Calculated properties

| compound | symmetry | case | experiment | method | remark | result |
|---|---|---|---|---|---|---|
| Si12CO24 | P1 | no spin | - | r²SCAN | - | formation enthalpy -2.76 eV per atom |
| Li3LuCl6 | No. 5 | - | - | r²SCAN | - | modulus of rigidity 13 GPa; E-modulus 32 GPa |
| MnB12S11O54 | No. 1 | - | - | r2SCAN+rVV10 | - | volume per atom 10.5 Å³/atom |
| Y4Ni3Ir | No. 25 | - | - | r²SCAN | - | mean E_vac for a set of vacancies 1.68 eV |
| Fe2VSe3 | No. 14 | - | - | HSE | - | calculated minimum vertical gap between the valence and conduction bands 1.21 eV; crystallographic density D_x 4.62 g/cm^3; energy relative to the most stable decomposition products 92 meV/atom |
| Sc3GaO6 | R-3 | - | - | G₀W₀@r2SCAN | - | calculated G₀W₀ gap 7.10 eV |
| La3Ir2Cu | No. 62 | (100) facet | - | r²SCAN | - | workfunction 2.94 eV |
| CdSn2As2 | No. 166 | - | - | r2SCAN+rVV10 | with spin-orbit coupling | energy relative to the most stable decomposition products 43 meV/atom |
| LuScN2 | No. 166 | - | - | PBE0 | - | formation enthalpy -1.95 eV per atom |
| Bi2AsSe2 | No. 12 | - | - | a learned potential, on slabs that it relaxed and DFT didn't | - | area-weighted surface energy of the Wulff shape (MLIP-relaxed slabs, no DFT relaxation) 0.47 J m⁻²; area fraction of the dominant facet family in the Wulff shape (MLIP-relaxed slabs, no DFT relaxation) 34 %; flatness of the Wulff construction from slabs optimized with a machine-learned interatomic potential and not with DFT 1.42; Wulff shape elongation (MLIP-relaxed slabs, no DFT relaxation) 1.16; Wulff shape sphericity (MLIP-relaxed slabs, no DFT relaxation) 0.91 |
| InAl2As3 | Cc | (010) surface | - | r2SCAN+rVV10 | - | γ_surf 0.84 J m⁻² |
| Cu2ZnSiSeS3 | No. 8 | (111) facet | - | r²SCAN | - | γ_surf 0.55 J m⁻² |
| gallium arsenide | - | - | band gap = 1.43 eV (zincblende), density = 5307 kg/m³ (cubic, single crystal) | r2SCANh | - | calculated minimum vertical gap between the valence and conduction bands 1.49 eV; calculated fundamental gap including spin–orbit effects 1.38 eV; crystallographic density D_x 5.31 g/cm^3; energy relative to the most stable decomposition products -482 meV/atom |
| rhombohedral lanthanum oxyfluoride | - | - | - | r²SCAN | - | bulk elastic modulus 119 GPa |
| Fe3O2(O2)3 | No. 166 | - | - | r2SCAN+U | - | formation enthalpy -0.90 eV per atom |
| Ti3Sn2O10 | No. 35 | phosphorus substitutional on tin | - | the study of a defect in HSE06 (with r2SCAN's lattice and size correction) | - | HSE06 donor charge transition level below the conduction band minimum 0.51 eV; HSE06 depth of the defect's deepest level from the nearer band edge 0.51 eV |
| LuGaGe2 | No. 123 | - | - | r²SCAN | - | formation enthalpy -0.36 eV per atom |
| cadmium iodide | No. 122 | (111) facet | - | r2SCAN+rVV10 | - | γ_surf 0.27 J m⁻² |
| cesium cobaltinitrite | No. 202 | - | - | r2SCAN+rVV10 | - | bulk elastic modulus 25 GPa |
| Rb4SCl2 | No. 141 | - | - | r2SCAN+rVV10 | - | crystallographic density D_x 2.87 g/cm^3; energy relative to the most stable decomposition products 41 meV/atom; E_coh 3.08 eV per atom |
| Ca2Mg2As2O | No. 139 | - | - | r2SCAN+rVV10 | - | bulk elastic modulus 73 GPa |
| Th2Mn12P7 | No. 174 | (10-10) facet | - | r²SCAN | - | r2SCAN-calculated energy of nondissociative adsorption of H2 -0.33 eV |
| Pd3Ge2 | No. 63 | - | - | r²SCAN | - | formation enthalpy -0.44 eV per atom |
| AcPt3 | No. 194 | - | - | r²SCAN | - | volume per atom 20.1 Å³/atom |